First-principles data

A surface O atom (bonded to Zn, and to Si of the adsorbate; 0.1 Å above the adsorbate-free surface's top heavy atom) beside the adsorbed product of the step O-H* + SiH(NMe2)3 → O-SiH(NMe2)2* + HNMe2 on (0001) face of wurtzite-structure ZnO after hydroxylation, carrying 5.6 OH bridges per nm² (areal coverage of 0.92 per square nanometer) was studied in r²SCAN ΔSCF on r²SCAN+rVV10 geometries (remark: its lab check passed, but had no case like this; the slab has an unscreened polarization field; the product may have lower forms), where its final-state (screening) part of the O 1s shift (relative to the substrate's own line) equals 0.55 eV.